First-principles data

formula & space group & case & functional & remark & substitutional energy [eV] \\
\hline
Mg2BiPO6 & Cmcm & S substituting for O (4-fold site), 1 in 24 & SevenNet-0 (machine-learned potential) & - & 3.45 \\
In₂SnS₅ & P1 & aluminum-on-indium substitution (Al_{In}) (site 1 of 2), 1-in-8 replacement & HSE06 hybrid DFT & - & -1.24 \\
La₂LuScO₆ & P6̄m2 & chlorine-on-oxygen substitution (Cl_{O}) (next to 3 Lu), 1-in-24 replacement & DFT (PBEsol) & doubtful: two programs disagree under PBEsol & 3.54 \\
VZn₇ & Fm3̄m & molybdenum-on-vanadium substitution (Mo_{V}), 1-in-4 replacement & r2SCAN meta-GGA & - & -0.07 \\
CsB₃H₃ & Fm3̄m & silicon-on-boron substitution (Si_{B}), 1-in-24 replacement & rSCAN & doubtful: it includes the strain energy of another functional's geometry & 3.80 \\
Al₆P₃AsSb₂ & P3m1 & mercury-on-aluminum substitution (Hg_{Al}) (site 4 of 6), 1-in-18 replacement & HSE06 hybrid DFT & doubtful: it includes the strain energy of another functional's geometry & 1.31 \\
ordered Ta₀.₅Nb₀.₅ & Fd3̄m & hafnium-on-niobium substitution (Hf_{Nb}), 1-in-16 replacement & HSE06 hybrid DFT & - & 0.43 \\
Ba₆NiCu & P3̄1c & zinc-on-nickel substitution (Zn_{Ni}), 1-in-4 replacement & r2SCAN meta-GGA & - & -0.22 \\
Sb₂AsSe₂ & C2/m & phosphorus-on-antimony substitution (P_{Sb}) (3-fold site), 1-in-12 replacement & rVV10 & - & 0.46 \\
ordered BeSe₀.₂₅Te₀.₇₅ & P4̄m2 & phosphorus-on-tellurium substitution (P_{Te}) (site 1 of 2), 1-in-24 replacement & r2SCAN+rVV10 & doubtful: it includes the strain energy of another functional's geometry & 1.04 \\
Hf3ZrRh2 & P4mm & Ta substituting for Hf (next to 5 Hf, 4 Rh and 4 Zr), 1 in 12 & DFT-LDA & doubtful: it includes the strain energy of another functional's geometry & 0.47 \\
La2CuO4 & Cmce & Sc substituting for La, 1 in 8 & BEEF-vdW & doubtful: it includes the strain energy of another functional's geometry & 0.68 \\
Au₅Cu₆Zn & Immm & mercury-on-gold substitution (Hg_{Au}) (site 2 of 3), 1-in-15 replacement & HSE06 hybrid DFT & doubtful: it includes the strain energy of another functional's geometry & 0.33 \\
ordered In₀.₅Ga₀.₁₂₅Al₀.₃₇₅Sb & R3m & lead-on-indium substitution (Pb_{In}) (site 1 of 2), 1-in-8 replacement & DFT-LDA & doubtful: it includes the strain energy of another functional's geometry & 0.91 \\
U₂SbN₂ & P3̄m1 & sulfur-on-antimony substitution (S_{Sb}), 1-in-6 replacement & MACE-MPA-0 (machine-learned potential) & - & -1.78 \\
Cs₂TaBrI₅ & I4mm & sulfur-on-bromine substitution (S_{Br}), 1-in-4 replacement & PET-MAD-S 1.6 (machine-learned potential) & - & -0.26 \\
MgHg2Te3 & Cm & I substituting for Te (next to 2 Hg and 2 Mg), 1 in 18 & DFT (PBEsol) & doubtful & -0.02 \\
La₃Zn₂ & I4/mmm & hafnium-on-lanthanum substitution (Hf_{La}) (13-fold site), 1-in-15 replacement & MACE-MPA-0 (machine-learned potential) & - & 0.85 \\
Y₄SnBi₂ & I4̄2d & lead-on-tin substitution (Pb_{Sn}), 1-in-4 replacement & r2SCAN+SOC & doubtful: it includes the strain energy of another functional's geometry & 0.27 \\
BaIr₂RhGa₄ & R3̄m & nickel-on-iridium substitution (Ni_{Ir}), 1-in-8 replacement & r2SCAN meta-GGA & - & 0.48 \\
BaInP & Pnma & selenium-on-phosphorus substitution (Se_{P}), 1-in-8 replacement & PET-OMat-S (machine-learned potential) & - & -0.94 \\
Sc₂In₃GaN₆ & Cm & oxygen-on-nitrogen substitution (O_{N}) (site 6 of 6), 1-in-24 replacement & r2SCAN meta-GGA & - & -2.04 \\
In3GaAsSb3 & R3m & Si substituting for In (next to 3 As and 1 Sb), 1 in 12 & HSE06 hybrid DFT & - & 1.67 \\
SnTeS₄ & - & tantalum-on-tin substitution (Ta_{Sn}) in a sheet, 1-in-12 replacement & MACE-MPA-0 (machine-learned potential) & - & -1.97 \\
NbGaF6 & P312 & Mo substituting for Nb, 1 in 6 & HSE06 hybrid DFT & doubtful: it includes the strain energy of another functional's geometry & 4.51 \\
Na₂InBiI₆ & R3 & hafnium-on-bismuth substitution (Hf_{Bi}), 1-in-4 replacement & DFT (PBEsol) & - & -0.90 \\
ordered Mg₀.₂Cd₀.₄Zn₀.₄O & I4̄m2 & aluminum-on-zinc substitution (Al_{Zn}), 1-in-10 replacement & DFT (PBEsol) & - & -3.69 \\
Ag3PSe4 & Pmn21 & Sb substituting for Ag (site 1 of 2), 1 in 12 & PET-OMat-S (machine-learned potential) & - & 0.45 \\
chalcopyrite AgInSe2 & I-42d & Tl substituting for In, 1 in 8 & DFT (PBEsol) & - & 0.90 \\
ordered Mg₀.₅Zn₁.₅LaAl₂ & C222 & mercury-on-aluminum substitution (Hg_{Al}) (site 1 of 3), 1-in-12 replacement & r2SCAN+SOC & doubtful: it includes the strain energy of another functional's geometry & 0.15 \\
Na₂AcSbTe₄ & P2/m & phosphorus-on-tellurium substitution (P_{Te}) (next to 2 Ac, 3 Na and 1 Sb), 1-in-16 replacement & r2SCAN meta-GGA & - & 1.86 \\
B20 NiSi & P213 & Hf substituting for Ni, 1 in 16 & DFT-LDA & doubtful: it includes the strain energy of another functional's geometry & 0.82 \\